According to r²SCAN, Ra2LuRuO6 in Fm-3m, No. 225 has a DOS effective mass md* of the conduction band of 1.2 m₀, a NC (300 K) of 3.3e+19 per cm³, a spacing of the two lowest conduction bands in the spin channel of the CBM of 0.49 eV, an effective mass (holes) of 3.8 m₀, a DOS effective mass m*_DOS (holes) of 4.7 m₀ and an effective DOS Nv (T = 300 K) of 2.5e+20 per cm³.
At the r²SCAN+rVV10 level, SrInI3 in Cmcm, No. 63 shows a DOS effective mass md* of the conduction band of 0.56 m₀, a NC (300 K) of 1e+19 per cm³, an energy separation between the two lowest conduction bands of 0.42 eV, an effective mass (holes) of 1.8 m₀, a DOS effective mass m*_DOS (holes) of 1.6 m₀ and an effective DOS Nv (T = 300 K) of 5.1e+19 per cm³.
At the r²SCAN+rVV10 level, PtBrCl3 in Cc, No. 9 shows a DOS effective mass md* of the conduction band of 7.2 m₀, a NC (300 K) of 4.9e+20 per cm³, an energy separation between the two lowest conduction bands of 0.00 eV, an effective mass (holes) of 3.8 m₀, a DOS effective mass m*_DOS (holes) of 4.0 m₀ and an effective DOS Nv (T = 300 K) of 2e+20 per cm³.
At the r²SCAN+rVV10 level, RbTlNbBr6 in C2/c, No. 15 shows a DOS effective mass md* of the conduction band of 3.1 m₀, a NC (300 K) of 1.4e+20 per cm³, a spacing of the two lowest conduction bands in the spin channel of the CBM of 0.00 eV, an opposite-spin CB edge relative to the overall CB minimum of 0.48 eV, an effective mass (holes) of 5.3 m₀ and a DOS effective mass m*_DOS (holes) of 4.9 m₀.
At the r²SCAN level, AcRhPuO6 in P312 shows a DOS effective mass md* of the conduction band of 11 m₀, a NC (300 K) of 9.5e+20 per cm³, a spacing of the two lowest conduction bands in the spin channel of the CBM of 0.01 eV, an opposite-spin CB edge relative to the overall CB minimum of 0.72 eV, an effective mass (holes) of 4.9 m₀ and a DOS effective mass m*_DOS (holes) of 5.0 m₀.
According to r²SCAN, Cs3PuO4(OH)2·3H2O in C2/c, No. 15 has a DOS effective mass md* of the conduction band of 19 m₀, a NC (300 K) of 2e+21 per cm³, a spacing of the two lowest conduction bands in the spin channel of the CBM of 0.00 eV, an opposite-spin CB edge relative to the overall CB minimum of 0.07 eV, a DOS effective mass m*_DOS (holes) of 26 m₀ and an effective DOS Nv (T = 300 K) of 3.2e+21 per cm³.
According to r²SCAN+rVV10, (H3O)Ga(H5O2)F5·2H2O in Pc, No. 7 has a DOS effective mass md* of the conduction band of 0.56 m₀, a NC (300 K) of 1e+19 per cm³, an energy separation between the two lowest conduction bands of 0.63 eV, an effective mass (holes) of 7.6 m₀, a DOS effective mass m*_DOS (holes) of 8.3 m₀ and an effective DOS Nv (T = 300 K) of 6e+20 per cm³.
According to r²SCAN+rVV10, CsTl2VSe4 in I-42m has a DOS effective mass md* of the conduction band of 5.5 m₀, a NC (300 K) of 3.3e+20 per cm³, an energy separation between the two lowest conduction bands of 0.00 eV, an effective mass (holes) of 1.0 m₀, a DOS effective mass m*_DOS (holes) of 2.2 m₀ and an effective DOS Nv (T = 300 K) of 8e+19 per cm³.
According to r²SCAN, In2PaTaO8 in Cmmm has a DOS effective mass md* of the conduction band of 13 m₀, a NC (300 K) of 1.1e+21 per cm³, an energy separation between the two lowest conduction bands of 0.07 eV, an effective mass (holes) of 1.2 m₀, a DOS effective mass m*_DOS (holes) of 2.8 m₀ and an effective DOS Nv (T = 300 K) of 1.2e+20 per cm³.
According to r²SCAN, Rb2ReF7 in C2/c, No. 15 has a DOS effective mass md* of the conduction band of 28 m₀, a NC (300 K) of 3.8e+21 per cm³, a spacing of the two lowest conduction bands in the spin channel of the CBM of 0.06 eV, a DOS effective mass m*_DOS (holes) of 29 m₀, an effective DOS Nv (T = 300 K) of 3.9e+21 per cm³ and an energy separation to the next valence band of the same spin of 0.08 eV.
According to r²SCAN, BaNbF6 in R-3m, No. 166 has a DOS effective mass md* of the conduction band of 18 m₀, a NC (300 K) of 1.9e+21 per cm³, a spacing of the two lowest conduction bands in the spin channel of the CBM of 0.00 eV, an opposite-spin CB edge relative to the overall CB minimum of 0.46 eV, an effective mass (holes) of 22 m₀ and a DOS effective mass m*_DOS (holes) of 16 m₀.
At the r²SCAN level, Sr3GeO5 in P4/ncc, No. 130 shows a DOS effective mass md* of the conduction band of 0.41 m₀, a NC (300 K) of 6.6e+18 per cm³, an energy separation between the two lowest conduction bands of 1.20 eV, an effective mass (holes) of 2.6 m₀, a DOS effective mass m*_DOS (holes) of 14 m₀ and an effective DOS Nv (T = 300 K) of 1.3e+21 per cm³.
At the r²SCAN+rVV10 level, Bi2VSe4 in C2/m, No. 12 shows a DOS effective mass md* of the conduction band of 0.59 m₀, a NC (300 K) of 1.1e+19 per cm³, a spacing of the two lowest conduction bands in the spin channel of the CBM of 0.02 eV, an opposite-spin CB edge relative to the overall CB minimum of 0.02 eV, an effective mass (holes) of 2.7 m₀ and a DOS effective mass m*_DOS (holes) of 1.5 m₀.
At the r²SCAN+rVV10 level, RbScSe4 in P4/nbm, No. 125 shows a DOS effective mass md* of the conduction band of 2.7 m₀, a NC (300 K) of 1.1e+20 per cm³, an energy separation between the two lowest conduction bands of 0.25 eV, an effective mass (holes) of 0.44 m₀, a DOS effective mass m*_DOS (holes) of 1.1 m₀ and an effective DOS Nv (T = 300 K) of 2.9e+19 per cm³.
At the r²SCAN level, NaCuF4 in P2_1/c, No. 14 shows a DOS effective mass md* of the conduction band of 18 m₀, a NC (300 K) of 1.9e+21 per cm³, an energy separation between the two lowest conduction bands of 0.00 eV, an effective mass (holes) of 4.2 m₀, a DOS effective mass m*_DOS (holes) of 4.6 m₀ and an effective DOS Nv (T = 300 K) of 2.5e+20 per cm³.
At the r²SCAN+rVV10 level, Rb2Cu2USe4 in C2/m shows a DOS effective mass md* of the conduction band of 6.4 m₀, a NC (300 K) of 4e+20 per cm³, a spacing of the two lowest conduction bands in the spin channel of the CBM of 0.19 eV, an effective mass (holes) of 1.7 m₀, a DOS effective mass m*_DOS (holes) of 4.8 m₀ and an effective DOS Nv (T = 300 K) of 2.7e+20 per cm³.
According to r²SCAN+rVV10, SrMg5Sb4 in P-3m1, No. 164 has a DOS effective mass md* of the conduction band of 1.4 m₀, a NC (300 K) of 4.2e+19 per cm³, an energy separation between the two lowest conduction bands of 0.28 eV, an effective mass (holes) of 0.32 m₀, a DOS effective mass m*_DOS (holes) of 0.45 m₀ and an effective DOS Nv (T = 300 K) of 7.6e+18 per cm³.
At the r²SCAN+rVV10 level, C11H10N2O5S in P-1, No. 2 shows a DOS effective mass md* of the conduction band of 6.8 m₀, a NC (300 K) of 4.4e+20 per cm³, an energy separation between the two lowest conduction bands of 0.03 eV, an effective mass (holes) of 12 m₀, a DOS effective mass m*_DOS (holes) of 9.9 m₀ and an effective DOS Nv (T = 300 K) of 7.8e+20 per cm³.
According to r²SCAN+U, HfV2F8 in C2/m, No. 12 has a DOS effective mass md* of the conduction band of 3.9 m₀, a NC (300 K) of 1.9e+20 per cm³, a spacing of the two lowest conduction bands in the spin channel of the CBM of 0.41 eV, an effective mass (holes) of 7.3 m₀, a DOS effective mass m*_DOS (holes) of 16 m₀ and an effective DOS Nv (T = 300 K) of 1.5e+21 per cm³.
According to r²SCAN, CaTcF6 in R-3, No. 148 has a DOS effective mass md* of the conduction band of 42 m₀, a NC (300 K) of 6.8e+21 per cm³, a spacing of the two lowest conduction bands in the spin channel of the CBM of 0.00 eV, an effective mass (holes) of 38 m₀, a DOS effective mass m*_DOS (holes) of 34 m₀ and an effective DOS Nv (T = 300 K) of 4.9e+21 per cm³.
At the r²SCAN level, Na3Ag3As2 in R-3m, No. 166 shows a DOS effective mass md* of the conduction band of 0.41 m₀, a NC (300 K) of 6.6e+18 per cm³, an energy separation between the two lowest conduction bands of 0.61 eV, an effective mass (holes) of 0.59 m₀, a DOS effective mass m*_DOS (holes) of 1.2 m₀ and an effective DOS Nv (T = 300 K) of 3.5e+19 per cm³.
At the r²SCAN+rVV10 level, C5H3BrO2 in P2_1/c, No. 14 shows a DOS effective mass md* of the conduction band of 5.6 m₀, a NC (300 K) of 3.3e+20 per cm³, an energy separation between the two lowest conduction bands of 0.00 eV, an effective mass (holes) of 6.0 m₀, a DOS effective mass m*_DOS (holes) of 5.6 m₀ and an effective DOS Nv (T = 300 K) of 3.3e+20 per cm³.
According to r²SCAN+rVV10, PdGeSeS2 in C2/m, No. 12 has a DOS effective mass md* of the conduction band of 0.85 m₀, a NC (300 K) of 2e+19 per cm³, an energy separation between the two lowest conduction bands of 0.18 eV, an effective mass (holes) of 1.1 m₀, a DOS effective mass m*_DOS (holes) of 1.3 m₀ and an effective DOS Nv (T = 300 K) of 3.9e+19 per cm³.
According to r²SCAN+U+rVV10, CsCeCo2Br8 in R-3, No. 148 has a DOS effective mass md* of the conduction band of 26 m₀, a NC (300 K) of 3.3e+21 per cm³, a spacing of the two lowest conduction bands in the spin channel of the CBM of 0.00 eV, an opposite-spin CB edge relative to the overall CB minimum of 0.44 eV, a DOS effective mass m*_DOS (holes) of 21 m₀ and an effective DOS Nv (T = 300 K) of 2.5e+21 per cm³.